Calculated properties

| formula | system | functional | remark | result |
|---|---|---|---|---|
| a-HfO2 with a surface OH coverage of 6.7 per nm² | reaction O-H* + Hf(NMe2)4 → O-Hf(NMe2)3* + HNMe2 (Hf(NMe2)4 = tetrakis(dimethylamido)hafnium) at a full inhibitor layer of butyl(dimethylamino)dimethylsilane (bound by SiMe2(nBu)(NMe2) + H* → SiC6H15* + C2H7N; 2.5 per nm²), 10 Pa gas pressure, 1.19 nm² cell | transition-state theory on HSE06-D3(BJ)//r2SCAN+rVV10 | not checked against measurements; a surface atom is drawn up, over an unknown barrier; an unconfirmed saddle; one patch of a glass that a learned potential made; with estimated vibrations | log10 of the rate constant of the reaction from the adsorbed state in s⁻¹ (250 °C) -18.6 |
| dehydrated amorphous SiO2 with 1.4 free OH groups per nm² and strained, exposed Si atoms | reaction RuCp2 → Ru(C5H5)* + C5H5* (opening one of the surface's Si-O bonds; RuCp2 = bis(cyclopentadienyl)ruthenium), lateral cell area: 1.45 nm² | rev-vdW-DF2//r2SCAN+rVV10 | not checked against measurements; one patch of a glass that a learned potential made; the slab has a lower form | reaction energy (from the separated reactants to the adsorbed products) 0.21 eV |
| pristine W(110) | trimethylaluminium adsorbed on a full inhibitor layer of aniline (bound by aniline → C6H6N* + ½ H2; 2.7 per nm²), less one molecule per cell,, 10 Pa gas pressure, 1.48 nm² cell | transition-state theory on rev-vdW-DF2//r2SCAN+rVV10 | not checked against measurements; with estimated vibrations | log10 of the equilibrium fractional coverage by the intact molecule, ignoring reactions (250 °C) 0.0 |
| TiN (100), bare | reaction Mo(CO)6 → Mo(CO)5* + CO* at a full inhibitor layer of 1,3-dimethylimidazol-2-ylidene (bound by IMe → C5H7N2* + ½ H2; 3.4 per nm²), less one molecule per cell,, 10 Pa gas pressure, 1.78 nm² cell | transition-state theory on optB88-vdW//r2SCAN+rVV10 | not checked against measurements; from a constrained structure, not a true saddle; the product can fall back, so it assumes a further step that takes 1 s; with estimated vibrations | log10 of the net rate per site in s⁻¹, ignoring competing reactions (150 °C) -4.3; log10 of the net rate per site in s⁻¹, ignoring competing reactions (250 °C) -6.5; log10 of the net rate per site in s⁻¹, ignoring competing reactions (350 °C) -8.0 |
| pristine Cu(111) | reaction [C2H5O]* + HfCl4 → Cl* + [C2H5O]HfCl3 at a full inhibitor layer of ethanol (bound by EtOH → C2H5O* + ½ H2; 4.7 per nm²), 10 Pa gas pressure, 1.48 nm² cell | transition-state theory on optB88-vdW//r2SCAN+rVV10 | not checked against measurements; a lower path may exist; from a constrained structure, not a true saddle; the top may be a constrained point on the way into the layer; with estimated vibrations | log10 of the net rate per site in s⁻¹, ignoring competing reactions (150 °C) 1.0; log10 of the net rate per site in s⁻¹, ignoring competing reactions (250 °C) 0.8; log10 of the net rate per site in s⁻¹, ignoring competing reactions (350 °C) 0.7 |
| bare Ru(0001) | reaction [C3H4F3S]* + Ru(EtCp)2 → EtCp* + [C3H4F3S]Ru(EtCp) (Ru(EtCp)2 = bis(ethylcyclopentadienyl)ruthenium) at a full inhibitor layer of CF3C2H4SH (bound by CF3C2H4SH → C3H4SF3* + ½ H2; 5.7 per nm²), less one molecule per cell,, 1.57 nm² cell, gas at 10 Pa | transition-state theory on optB88-vdW//r2SCAN+rVV10 | not checked against measurements; an inhibitor lifts off the surface, over an unknown barrier; from a constrained structure, not a true saddle; includes a rearrangement of the surface; the final products' energy is unknown; the reference layer relaxed to a lower form; the top may be a constrained point on the way into the layer; with estimated vibrations | log10 of the net rate per site in s⁻¹, ignoring competing reactions (150 °C) -38.2; log10 of the net rate per site in s⁻¹, ignoring competing reactions (250 °C) -31.2; log10 of the net rate per site in s⁻¹, ignoring competing reactions (350 °C) -26.4 |